First-principles data

r2SCAN predicts that BaAg6Zn6 in Immm has a minimum Zn–Zn interatomic distance of 2.58 Å, an Ag–Zn nearest-neighbor distance of 2.73 Å, a minimum Ag–Ag interatomic distance of 2.77 Å and a Ba–Ag nearest-neighbor distance of 3.34 Å.

r2SCAN predicts that monoclinic In2AlF6 in C2/m has an Al–F nearest-neighbor distance of 1.79 Å and an In–F nearest-neighbor distance of 2.11 Å.

r2SCAN+rVV10 predicts that monoclinic Na2CaUSe4 in P2/m has a U–Se nearest-neighbor distance of 2.79 Å, a Ca–Se nearest-neighbor distance of 2.92 Å and a Na–Se nearest-neighbor distance of 2.96 Å.

r2SCAN+rVV10 predicts that orthorhombic Al4SnSe7 in Pmn21 has an Al–Se nearest-neighbor distance of 2.32 Å and a Sn–Se nearest-neighbor distance of 2.77 Å.